DFT results

Q: What does GGA-PBEsol give for the CdNiSe$_{2}$ (11$\bar{2}$0) surface (R3m, #160) (6.1 Å thick)?
A: The density of states within about 0.2 eV of the Fermi level is 0.813 states/eV per atom, the spin polarisation near the Fermi level is -21.79 % and the largest spin moment on one atom is 0.742 μB.

Q: What does r²SCAN give for F substituting for O in alpha-PbO2-type SnO2 (Pbcn) (6.25% F)?
A: The lattice constant a is 4.771 Å, the lattice constant b is 5.801 Å, the lattice constant c is 5.299 Å, the mean distance from the doped site to its 3 nearest neighbours is 2.217 Å and the change in volume per atom is 3.010 %.

Task: estimate the GGA-PBE result for Mg4Ge2SnSiN8 (P1).
Answer: density 4.243 g/cm³, mean distance to the nearest neighbour 1.905 Å, lattice constant a 5.235 Å, lattice constant b 5.603 Å, lattice constant c 6.690 Å and mean distance from Si to its 4 nearest neighbours 1.772 Å

Task: estimate the MACE-MPA-0 (machine-learned potential) result for a neutral vacancy on the silicon sublattice (V$_\text{Si}$) (site 2 of 2) in InSi$_{2}$TaO$_{8}$ (I$\bar{4}$m2, #119) (36-site supercell, all Δμ = 0 relative to the elemental phases).
Answer: formation energy 13.5 eV